Simulation summary

BiIn₂RuO₈ (Cmmm), neutral In monovacancy, 24-atom cell, μ_i = μ_i(pure element) by r2SCAN+D3(BJ) (remark: doubtful: it includes the strain energy of another functional's geometry) -> formation energy 7.61 eV
HfNbZn2 (P4/mmm), neutral Hf vacancy, 32-atom cell, from the pure elements by DFT-r2SCAN -> formation energy 2.76 eV
IrLaGe (P6₃/mmc), neutral H in an interstitial position, 24-atom cell, μ_i = μ_i(pure element) by MACE-MPA-0 (machine-learned potential) -> formation energy -0.50 eV
YLa₅As₆ (C2/m), neutral As monovacancy (site 1 of 2), 36-atom cell, μ_i = μ_i(pure element) by DFT-r2SCAN -> formation energy 3.75 eV
InGaN2 (Amm2), neutral N vacancy (site 3 of 5), 32-atom cell, from the pure elements by r2SCAN+D4 -> formation energy 1.96 eV
Y₄CNS₂ (P-3m1), neutral S antisite on the N site, 32-atom cell, μ_i = μ_i(pure element) by OFR2 (remark: doubtful: it includes the strain energy of another functional's geometry) -> formation energy -0.20 eV
CdLaCsTe₃ (Cmcm), neutral La antisite on the Cd site, 36-atom cell, μ_i = μ_i(pure element) by SevenNet-0 (machine-learned potential) -> formation energy -1.53 eV
Ca9Sn3O2 (P-3m1), neutral Ca vacancy (14-fold site), 28-atom cell, from the pure elements by SOGGA11 (remark: doubtful: it includes the strain energy of another functional's geometry) -> formation energy 1.03 eV
In4Ga3PAs6 (P1), neutral As interstitial, 28-atom cell, from the pure elements by SevenNet-0 (machine-learned potential) -> formation energy 1.78 eV
ScBaNaSi₂O₇ (P2₁/m), neutral O monovacancy (site 4 of 5), 24-atom cell, μ_i = μ_i(pure element) by MACE-MPA-0+D3(BJ) (machine-learned potential) -> formation energy 6.43 eV
β-InSe, neutral Li in an interstitial position, 32-site supercell, μ_Se at the Se-rich limit by DFT (LDA) (remark: doubtful: it includes the strain energy of another functional's geometry) -> formation energy -0.95 eV
MgSb₂F₈, neutral F monovacancy (site 3 of 3) in a sheet, 33-atom cell, μ_i = μ_i(pure element) by SevenNet-0 (machine-learned potential) -> formation energy 3.47 eV